We ran r2SCAN on monoclinic HgBe₇Te₈ in C2 and found that its density is 5.56 g/cm³, its energy above competing phases is 22 meV/atom and its cohesive energy is 3.24 eV/atom. When cubic Th₃Pd₃Sb₄ in I-43d is calculated with HSE06, the calculated band gap is 1.15 eV.